Simulation summary

Formula & Functional & Segregation energy normalised per defect [eV] & Grain boundary excess energy [J m⁻²] & Excess volume V$_{ex}$ [Å] \\
\hline
(10-14) grain boundary in Ru with C in hole 1 and O in hole 2 and C for its tight atom & PET-MAD (a learned potential) & -1.11 & -0.368 & 0.826 \\